Simulation summary

Si: silicon with 3 O added and 1 Si removed, structure ad8424 / PBEsol / ΔE vs. initial structure: -0.69 eV
C: diamond with 1 C and 3 H added, in charge state +1, structure 53ca7d / PBEsol / ΔE vs. initial structure: -1.38 eV
GaN: GaN with 1 C, 1 O and 1 H added, and 2 Ga and 1 N removed, structure a5344d / PBEsol / ΔE vs. initial structure: 0.08 eV
HfO2: polar orthorhombic HfO2 with 1 Al, 1 La and 1 O added, and 2 Hf removed, in charge state −2, structure 2d4c80 / PBEsol / ΔE vs. initial structure: -0.08 eV
SiO2: α-quartz with 1 N added and 2 O removed, in charge state +1, structure b55d70 / r2SCAN meta-GGA / ΔE vs. initial structure: -0.29 eV
Al2O3: the α-Al2O3(0001) surface with 2 Al and 2 F added, and 1 O removed, structure eb58ce / PBEsol / ΔE vs. initial structure: -0.20 eV
SiC: 4H-SiC with 3 C and 1 O added, and 2 Si removed, structure 93a7b8 / r2SCAN meta-GGA / ΔE vs. initial structure: -7.57 eV
ZrO2: monoclinic ZrO2 with 1 H added, in charge state +1, structure 64a1bb / r2SCAN meta-GGA / ΔE vs. initial structure: -0.61 eV
Ge: germanium with 1 F and 1 Ge added, in charge state +1, structure 341dff / r2SCAN meta-GGA / ΔE vs. initial structure: -1.65 eV